Relaxed structures from a DFT study of these cases:
- an O vacancy with added H near the interface of Al2O3 on As-terminated GaAs(001)
- an O vacancy near the interface of Al2O3 on As-terminated GaAs(001)

They can include metastable forms and reference structures, such as a clean host or a free molecule. Learned potentials proposed many of the starting structures, and made any amorphous part.

A periodic cell (Al56As56Ga48H5O77, net moment 1 μB), relaxed in r2SCAN:
242
Lattice="11.3358 0 0 0 11.3358 0 -0.0883 -0.3394 31.3893" pbc="T T T"
As 9.632 3.459 0.052
As 3.643 3.528 0.268
As 1.137 6.535 0.274
As 7.537 7.297 0.311
As 0.883 0.4 0.375
H 0.07 5.48 0.512
As 10.334 10.02 0.565
As 4.858 10.149 0.742
As 6.568 0.586 0.92
Ga 8.584 5.279 1.395
Ga 11.174 2.518 1.623
Ga 5.387 2.679 1.75
Ga 2.717 5.275 1.692
Ga 0.046 8.075 1.813
Ga 5.905 8.181 1.879
Ga 2.761 11.025 1.886
Ga 8.583 10.945 2.08
As 7.077 3.979 3.002
As 4.241 6.749 3.051
As 9.845 6.686 3.119
As 1.323 3.86 3.153
As 4.128 1.175 3.282
As 9.942 1.17 3.296
As 1.446 9.494 3.254
As 7.149 9.546 3.452
Ga 5.656 5.34 4.494
Ga 8.416 2.586 4.572
Ga 11.278 5.308 4.554
Ga 2.874 8.085 4.617
Ga 0.008 10.983 4.632
Ga 2.718 2.558 4.679
Ga 8.557 8.054 4.713
Ga 5.609 11.052 4.657
As 7.051 1.138 6.021
As 9.855 3.945 6.025
As 4.228 3.97 5.994
As 1.396 6.702 5.997
As 7.03 6.7 6.042
As 4.215 9.582 6.033
As 1.374 1.075 6.075
As 9.941 9.562 6.053
Ga 5.623 2.547 7.425
Ga 11.268 2.505 7.439
Ga 2.812 5.342 7.449
Ga 0.022 8.144 7.439
Ga 5.645 8.178 7.435
Ga 8.48 11.013 7.413
Ga 8.455 5.325 7.47
Ga 2.807 11 7.471
As 1.374 3.917 8.847
As 9.897 6.76 8.846
As 7.062 9.603 8.84
As 4.23 1.117 8.85
As 9.87 1.089 8.862
As 7.033 3.924 8.879
As 4.216 6.784 8.859
As 1.395 9.569 8.873
Ga 2.801 2.522 10.273
Ga 8.452 2.506 10.28
Ga 11.291 5.333 10.269
Ga 5.637 5.381 10.271
Ga 2.811 8.184 10.304
Ga 8.477 8.177 10.254
Ga 5.664 11.049 10.258
Ga 11.288 10.982 10.258
As 1.379 1.064 11.642
As 7.071 1.101 11.725
As 4.216 3.984 11.673
As 9.829 3.958 11.692
As 1.377 6.741 11.69
As 7.077 6.771 11.698
As 4.248 9.639 11.669
As 9.853 9.587 11.695
Ga 11.253 2.474 12.993
Ga 5.678 2.614 13.07
Ga 2.802 5.364 13.142
Ga 11.245 8.125 13.074
Ga 5.682 8.24 13.063
Ga 2.836 11.052 13.093
Ga 8.428 5.352 13.201
Ga 8.469 10.994 13.167
As 4.236 1.25 14.432
As 1.334 3.832 14.393
As 1.377 9.538 14.396
As 9.886 1.128 14.507
As 4.284 6.872 14.492
As 9.888 6.755 14.616
As 7.004 9.609 14.611
As 7.006 3.951 14.658
Ga 0.168 11.123 15.785
Ga 5.597 -0.13 15.892
Ga 2.783 2.576 15.929
Ga 11.214 5.084 15.89
Ga 2.831 8.273 15.904
Ga 8.492 2.495 16.048
Ga 5.478 5.38 16.038
Ga 8.439 8.176 16.054
As 1.899 6.148 16.96
As 9.927 9.816 17.098
As 3.656 10.3 17.153
As 1.818 0.729 17.33
As 3.66 4.412 17.408
As 7.053 1.033 17.486
As 10.118 3.603 17.459
As 7.068 6.718 17.559
H 6.036 2.15 17.744
H 1.437 6.41 18.367
Al 8.74 5.204 18.64
Al 9.936 9.869 19.493
Al 4.049 10.153 19.574
O 9.852 6.037 19.717
Al 6.526 7.415 19.85
O 10.835 8.364 19.909
O 5.236 0.259 20.122
O 8.288 10.092 20.053
O 2.325 10.424 20.092
O 8.195 4.313 20.181
O 2.079 7.479 20.227
O 2.685 1.972 20.318
O 5.071 6.443 20.346
Al 7.145 0.058 20.403
Al 1.101 9.072 20.384
Al 1.37 0.597 20.488
O 5.441 3.298 20.482
Al 3.856 7.807 20.503
O 11.216 10.718 20.48
O 8.159 1.554 20.594
Al 4.412 1.815 20.617
H 6.156 8.914 20.571
O 0.203 1.984 20.66
O 0.381 4.6 20.686
O 2.855 4.678 20.817
Al 7.206 3.07 20.866
Al 1.563 5.896 20.851
O 7.933 7.492 20.861
Al 1.549 3.266 20.995
Al 9.919 4.705 20.971
Al 9.699 7.36 20.961
Al 4.596 4.869 21.142
Al 9.923 1.616 21.316
Al 7.778 9.098 21.768
O 9.639 3.224 22.097
O 9.564 8.909 22.122
O 9.847 6.004 22.217
O 0.999 9.066 22.161
O 7.209 10.842 22.168
O 1.721 0.608 22.334
O 3.721 7.774 22.316
O 4.389 1.653 22.393
Al 10.86 10.128 22.42
O 10.066 0.407 22.576
O 1.338 6.371 22.562
O 6.965 2.858 22.657
O 4.878 4.933 22.823
O 1.5 3.432 22.937
Al 3.357 0.337 23.036
Al 2.073 7.947 22.98
O 4.166 10.225 23.032
O 6.69 8.433 23.149
Al 4.943 8.738 23.19
Al 8.544 3.012 23.469
Al 1.343 1.798 23.634
Al 5.521 2.313 23.563
Al 1.337 5.057 23.744
Al 7.567 0.115 23.788
Al 9.571 5.888 23.925
O 11.207 10.332 24.21
O 8.597 1.51 24.313
O 6.035 0.787 24.427
O 8.52 4.472 24.399
O 2.746 1.091 24.528
O 8.781 7.347 24.461
Al 10.048 0.398 24.605
Al 4.645 5.084 24.552
O 2.766 5.583 24.641
O 8.691 10.365 24.632
O -0.044 1.8 24.664
O 11.123 5.332 24.692
O 2.09 8.523 24.654
Al 6.769 7.609 24.796
O 4.955 3.306 24.859
O 4.94 8.155 24.877
O 6.33 5.902 25.087
Al 9.14 8.826 25.364
Al 0.793 9.523 25.413
Al 3.549 8.886 25.755
Al 7.535 4.861 25.867
O 4.208 10.501 26.027
Al 5.601 0.23 26.063
Al 2.83 0.508 26.22
O 7.575 8.468 26.263
O 10.752 8.705 26.297
Al -0.01 1.968 26.45
Al 2.758 5.955 26.417
O 10.294 0.506 26.547
O 4.192 4.983 26.491
Al 10.84 5.092 26.506
O 1.803 10.41 26.464
O 9.021 5.602 26.64
Al 4.76 3.331 26.665
O 4.484 1.467 26.821
O 1.73 1.894 26.831
O 6.578 3.753 26.938
O 6.996 -0.044 26.971
O 10.616 3.449 27.022
O 1.152 5.565 27.002
O 3.182 7.631 26.957
Al 7.71 8.376 27.99
Al 11.128 8.656 28.11
Al 10.337 0.29 28.312
O 3.766 3.107 28.419
Al 8.851 5.639 28.419
O 7.43 6.711 28.502
Al 1.771 2.355 28.578
O 9.412 8.569 28.618
Al 6.957 0.094 28.683
Al 4.462 1.367 28.743
O 11.232 1.742 28.741
Al 6.821 3.536 28.721
O 10.563 5.492 28.722
O 1.057 7.597 28.685
O 0.18 10.304 28.708
Al 2.97 7.685 28.752
O 8.48 4.004 28.89
Al 1.059 5.716 28.923
O 5.15 -0.269 29.009
O 6.251 1.894 28.992
O 2.679 0.857 29.06
Al 10.569 3.514 29.079
O 2.929 5.87 29.062
O 8.81 -0.018 29.15
O 1.089 3.873 29.18
O 7.116 9.496 29.248
O 4.849 7.763 29.291
O 5.675 4.828 29.38
O 2.95 9.401 29.378
Al 1.758 10.719 29.543
Al 3.921 4.459 29.61
Al 6.11 6.539 29.738
Al 4.761 9.517 29.744
Al 8.812 9.681 29.97
H 6.857 0.416 30.855

A periodic cell (Al56As56Ga48H5O77, charge -1), relaxed in r2SCAN:
242
Lattice="11.3358 0 0 0 11.3358 0 -0.0883 -0.3394 31.3893" pbc="T T T"
As 9.644 3.437 0.051
As 3.676 3.527 0.237
As 1.181 6.531 0.281
As 7.533 7.242 0.3
As 0.897 0.357 0.38
H 0.111 5.468 0.474
As 10.331 9.98 0.532
As 4.871 10.098 0.742
As 6.579 0.541 0.933
Ga 8.589 5.229 1.41
Ga 11.191 2.462 1.615
Ga 2.736 5.229 1.706
Ga 5.401 2.642 1.756
Ga 0.062 8.028 1.832
Ga 5.924 8.119 1.886
Ga 2.782 10.967 1.899
Ga 8.606 10.888 2.088
As 7.113 3.904 3.036
As 9.876 6.617 3.142
As 4.281 6.674 3.083
As 1.357 3.785 3.165
As 4.163 1.109 3.303
As 9.981 1.101 3.311
As 1.48 9.43 3.279
As 7.185 9.472 3.464
Ga 5.699 5.258 4.538
Ga 8.463 2.5 4.616
Ga 11.319 5.225 4.587
Ga 2.756 2.482 4.714
Ga 2.916 8.006 4.653
Ga 8.593 7.979 4.746
Ga 0.049 10.914 4.67
Ga 5.656 10.967 4.694
As 4.289 3.866 6.042
As 1.46 6.597 6.041
As 1.437 0.981 6.125
As 7.117 1.03 6.07
As 9.923 3.841 6.077
As 7.096 6.599 6.09
As 4.287 9.47 6.086
As 9.999 9.468 6.093
Ga 0.001 2.395 7.519
Ga 5.689 2.431 7.482
Ga 2.882 5.23 7.514
Ga 8.527 5.22 7.532
Ga 0.088 8.041 7.484
Ga 5.721 8.053 7.518
Ga 2.881 10.89 7.524
Ga 8.551 10.902 7.487
As 4.324 0.977 8.915
As 1.47 3.787 8.93
As 7.122 3.787 8.937
As 9.989 6.644 8.905
As 1.482 9.441 8.925
As 7.162 9.466 8.926
As 9.957 0.955 8.952
As 4.309 6.629 8.953
Ga 0.055 5.222 10.342
Ga 5.757 10.901 10.35
Ga 2.899 2.359 10.363
Ga 8.53 2.373 10.374
Ga 5.734 5.193 10.384
Ga 8.601 8.047 10.363
Ga 2.902 8.053 10.374
Ga 0.062 10.837 10.356
As 1.501 0.896 11.755
As 7.184 0.925 11.827
As 4.344 3.74 11.805
As 9.948 3.823 11.751
As 1.493 6.607 11.777
As 7.192 6.61 11.771
As 10.014 9.427 11.83
As 4.329 9.494 11.754
Ga 0.014 2.324 13.069
Ga 5.779 8.074 13.121
Ga 2.925 5.189 13.191
Ga 5.748 2.299 13.277
Ga 8.564 5.198 13.283
Ga 0.112 7.995 13.264
Ga 2.937 10.864 13.261
Ga 8.636 10.869 13.289
As 1.492 3.643 14.454
As 4.403 6.653 14.524
As 10.119 0.958 14.639
As 7.165 9.4 14.623
As 7.158 3.731 14.698
As 10.039 6.586 14.732
As 1.576 9.377 14.682
As 4.341 0.9 14.752
Ga 0.084 4.902 15.964
Ga 5.655 5.172 16.024
Ga 8.655 2.319 16.114
Ga 2.883 2.418 16.095
Ga 3.113 8.044 16.098
Ga 8.644 8.121 16.139
Ga 0.332 10.908 16.125
Ga 5.779 10.72 16.175
As 2.094 5.926 17.059
As 9.65 10.075 17.127
As 3.885 4.232 17.467
As 7.156 6.569 17.482
As 1.764 0.902 17.644
As 7.099 0.954 17.551
H 5.998 2.036 17.611
As 10.281 3.434 17.6
As 4.608 9.043 17.751
Al 9.146 5.435 18.08
H 1.625 6.136 18.488
Al 3.606 10.952 18.814
Al 9.907 9.915 19.435
O 9.621 6.141 19.618
O 4.998 0.516 19.831
O 10.865 8.395 19.914
Al 6.953 6.402 19.958
O 8.243 10.235 20.05
Al 7.082 0.266 20.133
O 2.25 7.68 20.146
O 2.352 10.53 20.052
Al 1.256 0.758 20.348
O 2.551 2.169 20.348
O 5.165 6.378 20.343
Al 1.147 9.192 20.329
O 11.19 10.792 20.416
O 8.032 1.81 20.525
O 5.293 3.398 20.521
Al 4.095 7.857 20.476
Al 4.268 1.945 20.588
O 0.069 2.146 20.641
O 0.266 4.832 20.631
O 7.692 4.826 20.567
Al 1.532 6.112 20.749
O 2.745 4.829 20.771
O 7.799 7.722 20.759
Al 1.398 3.449 20.946
Al 9.772 4.884 20.912
Al 9.61 7.536 20.921
H 5.167 9.063 20.903
Al 7.028 3.265 20.953
Al 4.466 4.925 21.16
Al 9.788 1.779 21.252
Al 7.759 9.316 21.688
O 9.467 3.404 22.005
O 9.526 9.06 22.049
O 7.058 11.028 22.022
O 9.75 6.182 22.142
O 1.001 9.204 22.104
O 1.581 0.701 22.255
O 4.31 1.632 22.348
O 3.698 7.748 22.271
Al 10.854 10.285 22.315
O 9.955 0.531 22.477
O 1.28 6.535 22.481
O 6.83 2.92 22.708
O 4.764 4.976 22.829
Al 3.203 0.358 22.948
O 1.395 3.566 22.871
Al 2.078 8.089 22.92
Al 4.923 8.842 22.983
O 6.693 8.62 23.078
O 3.898 10.195 23.133
Al 8.431 3.133 23.438
Al 1.263 1.914 23.547
Al 5.384 2.321 23.561
Al 1.282 5.205 23.646
Al 7.479 0.225 23.671
Al 9.506 6.012 23.852
O 11.131 10.45 24.125
O 8.517 1.615 24.248
O 5.951 0.809 24.401
O 2.656 1.181 24.447
O 8.472 4.594 24.364
O 8.716 7.456 24.405
Al 9.964 0.503 24.525
Al 4.572 5.149 24.544
O 8.605 10.476 24.54
O 11.213 1.907 24.588
O 11.06 5.449 24.6
O 2.687 5.671 24.604
O 2.015 8.604 24.625
Al 6.713 7.717 24.707
O 4.926 8.232 24.731
O 4.855 3.352 24.843
O 6.279 5.998 25.047
Al 9.069 8.947 25.297
Al 0.727 9.646 25.334
Al 3.551 8.917 25.612
Al 7.487 4.976 25.842
Al 5.522 0.246 26.034
O 4.101 10.544 26.018
Al 2.748 0.597 26.146
O 7.523 8.554 26.214
O 10.686 8.82 26.225
Al -0.061 2.058 26.372
Al 10.788 5.156 26.391
Al 2.684 6.03 26.372
O 1.63 10.599 26.412
O 10.218 0.616 26.489
O 4.12 5.051 26.451
Al 4.696 3.392 26.64
O 9 5.688 26.625
O 4.426 1.511 26.787
O 1.679 2.015 26.767
O 6.53 3.843 26.894
O 3.158 7.706 26.88
O 6.911 -0.025 26.955
O 10.577 3.538 26.968
O 1.065 5.655 26.957
Al 7.676 8.44 27.941
Al 11.092 8.739 28.032
Al 10.297 0.373 28.248
O 3.735 3.169 28.378
Al 8.83 5.7 28.412
Al 1.713 2.417 28.52
O 7.401 6.775 28.47
O 1.016 7.671 28.628
O 9.384 8.628 28.56
Al 6.912 0.147 28.663
Al 4.414 1.419 28.707
O 11.191 1.819 28.703
Al 6.782 3.597 28.673
Al 2.941 7.752 28.679
O 0.124 10.377 28.674
O 10.517 5.543 28.805
O 6.215 1.952 28.944
O 8.441 4.06 28.868
Al 1.008 5.785 28.88
O 5.11 -0.206 29.034
O 2.622 0.922 29.008
O 2.885 5.934 28.995
O 8.78 0.048 29.104
Al 10.538 3.589 29.074
O 1.066 3.94 29.141
O 7.102 9.547 29.226
O 5.631 4.889 29.332
O 4.82 7.815 29.254
O 2.917 9.459 29.333
Al 1.717 10.775 29.492
Al 3.878 4.519 29.57
Al 6.085 6.589 29.706
Al 4.719 9.562 29.73
Al 8.811 9.746 29.911
H 6.877 0.369 30.866

A periodic cell (Al56As56Ga48H5O77, charge -1), relaxed in r2SCAN:
242
Lattice="11.3358 0 0 0 11.3358 0 -0.0883 -0.3394 31.3893" pbc="T T T"
As 9.626 3.46 0.056
As 3.652 3.537 0.254
As 1.15 6.541 0.275
As 7.537 7.288 0.3
As 0.881 0.392 0.379
H 0.082 5.482 0.498
As 10.328 10.011 0.549
As 4.86 10.137 0.744
As 6.57 0.578 0.92
Ga 8.584 5.273 1.395
Ga 11.176 2.506 1.614
Ga 5.392 2.676 1.741
Ga 2.722 5.268 1.692
Ga 0.049 8.069 1.812
Ga 5.913 8.166 1.874
Ga 2.765 11.014 1.883
Ga 8.589 10.932 2.075
As 7.088 3.963 3
As 4.256 6.731 3.05
As 1.333 3.841 3.146
As 9.855 6.672 3.115
As 1.459 9.478 3.25
As 4.14 1.163 3.275
As 9.954 1.153 3.29
As 7.161 9.528 3.447
Ga 5.672 5.32 4.495
Ga 8.433 2.567 4.572
Ga 11.292 5.289 4.551
Ga 2.891 8.067 4.614
Ga 0.024 10.967 4.629
Ga 2.733 2.541 4.677
Ga 8.571 8.037 4.712
Ga 5.625 11.034 4.654
As 7.075 1.112 6.017
As 4.252 3.943 5.99
As 9.881 3.918 6.022
As 1.421 6.674 5.991
As 7.056 6.673 6.038
As 9.964 9.539 6.047
As 4.24 9.555 6.03
As 1.4 1.049 6.071
Ga 5.65 2.518 7.424
Ga 11.297 2.474 7.441
Ga 2.841 5.314 7.448
Ga 0.049 8.119 7.432
Ga 5.675 8.148 7.437
Ga 8.507 10.986 7.415
Ga 8.486 5.299 7.472
Ga 2.835 10.971 7.473
As 4.269 1.079 8.846
As 1.413 3.879 8.841
As 9.935 6.732 8.839
As 7.102 9.564 8.838
As 9.906 1.052 8.862
As 7.071 3.887 8.873
As 4.253 6.745 8.857
As 1.427 9.532 8.866
Ga 2.842 2.48 10.275
Ga 8.491 2.47 10.284
Ga 0 5.302 10.259
Ga 5.682 5.341 10.273
Ga 2.846 8.144 10.302
Ga 8.526 8.146 10.264
Ga -0.011 10.939 10.266
Ga 5.702 11.004 10.26
As 1.421 1.022 11.638
As 7.127 1.04 11.716
As 4.27 3.932 11.67
As 9.879 3.932 11.672
As 1.427 6.691 11.687
As 7.126 6.732 11.692
As 9.908 9.541 11.714
As 4.279 9.594 11.658
Ga 11.283 2.434 12.978
Ga 5.726 2.536 13.062
Ga 2.865 5.32 13.144
Ga -0.019 8.072 13.096
Ga 5.726 8.204 13.053
Ga 2.863 10.992 13.101
Ga 8.494 5.321 13.2
Ga 8.528 10.958 13.198
As 4.288 1.167 14.424
As 1.416 3.751 14.376
As 1.441 9.473 14.43
As 9.997 1.074 14.51
As 4.357 6.809 14.49
As 7.088 3.872 14.609
As 9.943 6.717 14.643
As 7.056 9.537 14.595
Ga 2.848 2.476 15.94
Ga 0.005 5.04 15.858
Ga 2.934 8.229 15.924
Ga 0.174 10.961 15.869
Ga 5.668 11.139 15.89
Ga 8.537 2.4 16.028
Ga 5.585 5.28 15.992
Ga 8.563 8.241 16.109
As 2.012 6.082 16.963
As 9.639 10.136 17.115
As 3.757 10.219 17.216
As 1.89 0.627 17.342
As 3.767 4.323 17.381
As 7.037 1.053 17.485
As 10.238 3.507 17.456
As 7.082 6.661 17.506
H 5.962 2.168 17.588
Al 9.098 5.472 18.084
H 1.543 6.307 18.379
Al 10.04 9.89 19.413
O 9.645 6.078 19.631
Al 4.201 10.144 19.684
O 10.884 8.337 19.929
Al 6.949 6.336 20.009
O 5.164 0.37 20.108
O 2.176 7.509 20.222
O 8.53 10.335 20.157
O 2.451 10.44 20.162
O 2.593 2.034 20.316
Al 7.081 0.027 20.421
O 5.166 6.282 20.403
Al 1.184 9.098 20.394
O 0 10.679 20.445
Al 1.375 0.612 20.458
O 5.311 3.3 20.519
Al 4.025 7.739 20.5
O 8.027 1.683 20.553
Al 4.308 1.835 20.628
O 0.118 1.991 20.61
O 0.265 4.695 20.64
O 7.709 4.734 20.552
H 6.344 9.68 20.57
O 2.75 4.699 20.784
Al 1.511 5.962 20.814
O 7.841 7.637 20.773
Al 7.057 3.152 20.943
Al 1.413 3.312 20.94
Al 9.772 4.803 20.913
Al 9.633 7.486 20.951
Al 9.808 1.642 21.24
Al 4.474 4.806 21.185
Al 7.733 9.257 21.676
O 9.502 3.296 21.98
O 9.534 8.95 22.128
O 9.787 6.094 22.154
O 1.015 9.083 22.169
O 7.254 11.004 22.244
O 1.671 0.634 22.319
O 3.763 7.735 22.325
O 4.312 1.65 22.413
Al 10.857 10.165 22.367
O 10.077 0.467 22.527
O 1.325 6.409 22.54
O 6.872 2.876 22.723
O 1.417 3.47 22.891
O 4.749 4.872 22.86
Al 3.285 0.333 23.034
Al 2.104 7.97 22.961
O 6.688 8.498 23.105
O 4.081 10.215 23.089
Al 4.948 8.771 23.158
Al 8.485 3.059 23.431
Al 1.303 1.834 23.594
Al 5.43 2.312 23.595
Al 1.308 5.089 23.705
Al 7.542 0.192 23.859
Al 9.543 5.94 23.867
O 11.192 10.373 24.173
O 8.602 1.581 24.312
O 8.505 4.522 24.364
O 8.754 7.38 24.445
O 5.989 0.817 24.481
O 2.688 1.114 24.523
Al 10.043 0.442 24.557
O -0.066 1.851 24.646
Al 4.589 5.088 24.578
O 11.085 5.369 24.643
O 2.089 8.551 24.649
O 2.708 5.595 24.656
Al 6.77 7.638 24.746
O 8.688 10.434 24.664
O 4.877 3.308 24.896
O 4.958 8.183 24.856
O 6.304 5.925 25.054
Al 9.125 8.87 25.337
Al 0.779 9.563 25.376
Al 3.564 8.877 25.718
Al 7.513 4.893 25.841
Al 5.539 0.23 26.09
O 4.141 10.506 26.056
Al 2.771 0.539 26.216
O 7.562 8.495 26.238
O 10.738 8.734 26.264
Al -0.036 2.011 26.422
Al 10.805 5.111 26.442
Al 2.709 5.977 26.422
O 10.271 0.559 26.542
O 4.156 5.017 26.502
O 1.701 10.489 26.469
O 9.005 5.622 26.633
Al 4.717 3.353 26.685
O 4.436 1.474 26.841
O 1.695 1.946 26.834
O 6.553 3.79 26.924
O 3.16 7.653 26.942
O 6.944 -0.053 26.983
O 10.598 3.488 27.017
O 1.089 5.608 26.994
Al 7.694 8.409 27.963
Al 11.112 8.697 28.073
Al 10.315 0.332 28.297
O 3.757 3.139 28.416
Al 8.832 5.663 28.414
O 7.413 6.743 28.486
Al 1.714 2.375 28.583
O 9.397 8.601 28.588
Al 6.93 0.117 28.691
Al 4.429 1.393 28.75
Al 6.798 3.563 28.704
O 1.031 7.632 28.674
Al 2.944 7.713 28.735
O 0.145 10.337 28.711
O 11.201 1.78 28.765
O 10.525 5.518 28.787
O 8.455 4.027 28.887
Al 1.018 5.749 28.916
O 5.124 -0.239 29.039
O 6.229 1.92 28.983
O 2.896 5.897 29.038
O 8.79 0.012 29.141
O 2.643 0.889 29.064
Al 10.54 3.556 29.089
O 1.067 3.907 29.179
O 7.104 9.514 29.242
O 4.825 7.785 29.285
O 5.654 4.861 29.366
O 2.927 9.426 29.37
Al 1.73 10.742 29.531
Al 3.899 4.494 29.598
Al 6.098 6.567 29.722
Al 4.735 9.536 29.744
Al 8.807 9.706 29.943
H 6.867 0.403 30.855

A periodic cell (Al56As56Ga48H5O77, charge -1), relaxed in r2SCAN:
242
Lattice="11.3358 0 0 0 11.3358 0 -0.0883 -0.3394 31.3893" pbc="T T T"
As 9.627 3.453 0.043
As 3.648 3.527 0.253
As 1.139 6.531 0.274
As 7.53 7.279 0.308
As 0.883 0.39 0.373
H 0.069 5.473 0.491
As 10.327 10.009 0.551
As 4.854 10.132 0.738
As 6.564 0.57 0.923
Ga 8.576 5.258 1.397
Ga 11.168 2.497 1.615
Ga 2.71 5.255 1.694
Ga 5.381 2.664 1.75
Ga 0.04 8.056 1.817
Ga 5.899 8.157 1.878
Ga 2.758 11.003 1.886
Ga 8.581 10.921 2.082
As 7.078 3.949 3.008
As 4.242 6.719 3.055
As 9.844 6.658 3.12
As 1.321 3.829 3.151
As 4.129 1.149 3.284
As 9.944 1.144 3.295
As 1.447 9.468 3.255
As 7.148 9.516 3.451
Ga 5.657 5.305 4.503
Ga 8.418 2.55 4.584
Ga 11.278 5.273 4.562
Ga 2.874 8.051 4.625
Ga 0.007 10.952 4.639
Ga 2.717 2.524 4.687
Ga 8.555 8.021 4.72
Ga 5.611 11.017 4.667
As 7.059 1.094 6.032
As 4.235 3.926 6.001
As 9.864 3.902 6.035
As 1.403 6.658 6.005
As 7.038 6.656 6.048
As 4.223 9.537 6.043
As 1.382 1.032 6.083
As 9.946 9.522 6.058
Ga 5.629 2.498 7.442
Ga 0.026 8.099 7.449
Ga 8.488 10.963 7.436
Ga 11.277 2.453 7.458
Ga 2.82 5.292 7.465
Ga 8.463 5.278 7.487
Ga 5.655 8.126 7.453
Ga 2.813 10.951 7.488
As 9.887 1.03 8.882
As 4.245 1.057 8.863
As 1.391 3.857 8.861
As 7.048 3.867 8.892
As 4.234 6.722 8.876
As 9.909 6.71 8.857
As 1.405 9.512 8.884
As 7.078 9.54 8.858
Ga 8.466 2.444 10.306
Ga 2.816 2.453 10.3
Ga -0.03 5.276 10.279
Ga 5.655 5.314 10.302
Ga 2.823 8.12 10.319
Ga 8.498 8.118 10.29
Ga 11.302 10.915 10.293
Ga 5.673 10.979 10.281
As 1.398 0.994 11.673
As 7.099 1.013 11.736
As 4.242 3.899 11.699
As 9.852 3.903 11.697
As 1.401 6.665 11.699
As 7.096 6.704 11.725
As 9.879 9.517 11.737
As 4.248 9.571 11.684
Ga 11.257 2.409 13.012
Ga 5.7 2.501 13.093
Ga 11.288 8.04 13.111
Ga 5.696 8.184 13.082
Ga 2.838 10.962 13.145
Ga 2.819 5.281 13.164
Ga 8.466 5.287 13.235
Ga 8.491 10.929 13.226
As 1.369 3.735 14.418
As 9.956 1.048 14.537
As 4.276 1.131 14.479
As 4.304 6.783 14.499
As 1.395 9.447 14.466
As 7.056 3.826 14.65
As 7.036 9.497 14.635
As 9.934 6.681 14.651
Ga 11.256 4.995 15.917
Ga 0.113 10.931 15.907
Ga 2.806 2.449 15.964
Ga 5.515 5.244 15.986
Ga 2.869 8.17 15.951
Ga 5.636 11.071 15.951
Ga 8.548 2.387 16.095
Ga 8.546 8.144 16.121
As 1.955 6.033 17
As 9.558 10.102 17.128
As 3.701 10.169 17.245
As 1.841 0.603 17.372
As 3.726 4.293 17.405
As 7.138 6.524 17.42
As 10.184 3.512 17.505
As 7.024 1.004 17.55
H 5.941 2.107 17.701
H 1.514 6.273 18.425
Al 8.757 5.142 18.589
H 6.184 9.074 19.182
Al 9.989 9.889 19.423
Al 6.518 7.508 19.546
O 9.764 6.094 19.684
Al 4.169 10.165 19.689
O 10.852 8.385 19.955
O 5.246 0.328 20.135
O 8.193 4.326 20.165
O 2.129 7.561 20.247
O 8.407 10.199 20.166
O 2.415 10.47 20.16
Al 7.186 0.133 20.28
O 2.68 2.049 20.307
O 5.093 6.536 20.29
Al 1.398 0.642 20.443
Al 1.134 9.138 20.402
O 5.431 3.354 20.475
O -0.053 10.729 20.458
O 8.173 1.621 20.598
Al 4.403 1.872 20.601
O 0.204 2.028 20.64
Al 3.893 7.852 20.626
O 0.355 4.679 20.672
O 2.842 4.761 20.795
Al 1.546 5.979 20.821
O 7.801 7.732 20.757
Al 7.188 3.11 20.855
Al 9.885 4.761 20.946
Al 9.602 7.425 20.904
Al 1.53 3.333 20.963
Al 4.6 4.947 21.09
Al 9.923 1.671 21.297
Al 7.87 9.239 21.808
O 9.649 3.279 22.098
O 7.153 10.909 22.135
O 9.733 6.067 22.174
O 9.589 8.915 22.178
O 1.028 9.126 22.186
O 1.704 0.667 22.318
O 4.372 1.685 22.381
O 3.711 7.748 22.421
Al 10.881 10.167 22.397
O 10.068 0.442 22.546
O 1.29 6.43 22.545
O 6.948 2.907 22.649
O 4.865 4.992 22.784
O 1.483 3.489 22.912
Al 3.327 0.381 23.022
Al 2.051 7.981 23.016
O 6.689 8.515 23.122
O 4.099 10.252 23.13
Al 4.937 8.792 23.192
Al 8.533 3.061 23.447
Al 5.5 2.356 23.543
Al 1.326 1.855 23.607
Al 1.313 5.107 23.708
Al 7.531 0.172 23.756
Al 9.536 5.939 23.889
O 11.182 10.373 24.204
O 8.58 1.553 24.28
O 6.01 0.835 24.424
O 8.505 4.516 24.391
O 2.726 1.154 24.516
Al 4.629 5.136 24.511
O 8.752 7.39 24.459
Al 10.028 0.443 24.562
O -0.063 1.848 24.64
O 2.739 5.635 24.616
O 8.658 10.413 24.596
O 11.092 5.381 24.655
O 2.069 8.567 24.692
O 4.937 3.36 24.833
Al 6.776 7.659 24.772
O 4.968 8.212 24.886
O 6.317 5.951 25.064
Al 9.129 8.883 25.341
Al 0.774 9.589 25.418
Al 3.564 8.913 25.74
Al 7.517 4.909 25.851
Al 5.568 0.264 26.051
O 4.163 10.542 26.054
Al 2.797 0.569 26.205
O 7.573 8.519 26.253
O 10.731 8.754 26.29
Al -0.03 2.013 26.424
Al 2.73 5.997 26.391
O 10.264 0.557 26.527
O 4.164 5.026 26.468
Al 10.817 5.128 26.462
O 1.728 10.52 26.476
Al 4.74 3.378 26.638
O 9.008 5.642 26.635
O 4.465 1.516 26.806
O 1.71 1.97 26.809
O 6.558 3.8 26.92
O 3.174 7.666 26.948
O 6.96 -0.014 26.963
O 10.598 3.494 27.006
O 1.119 5.612 26.982
Al 7.699 8.41 27.977
Al 11.108 8.692 28.099
Al 10.319 0.331 28.288
O 3.746 3.147 28.407
Al 8.838 5.673 28.415
O 7.413 6.746 28.49
Al 1.753 2.397 28.558
O 9.397 8.597 28.613
Al 6.936 0.13 28.675
Al 4.443 1.407 28.729
O 11.217 1.78 28.726
Al 6.801 3.573 28.702
O 10.542 5.524 28.749
O 1.04 7.633 28.676
Al 2.957 7.716 28.739
O 0.15 10.339 28.704
O 8.459 4.038 28.882
Al 1.037 5.752 28.911
O 5.131 -0.228 29.017
O 2.657 0.894 29.032
O 6.235 1.931 28.978
O 8.795 0.018 29.132
Al 10.553 3.552 29.072
O 2.909 5.903 29.052
O 1.073 3.911 29.167
O 7.104 9.528 29.239
O 4.835 7.794 29.282
O 5.654 4.862 29.363
O 2.936 9.435 29.36
Al 1.74 10.753 29.516
Al 3.902 4.491 29.601
Al 6.098 6.568 29.727
Al 4.745 9.549 29.735
Al 8.804 9.721 29.953
H 6.857 0.401 30.857
